First-principles data

formula  case  method  remark  segregation energy relative to a substitutional site in bulk TiN (negative = favorable segregation) [eV]
Si substituting for Ti at the Σ3 (112)[1-10] symmetric tilt grain boundary in rock-salt TiN  substituting on the most open Ti site, one solute atom per 0.88 nm²  r2SCAN meta-GGA  not checked against measurements  0.61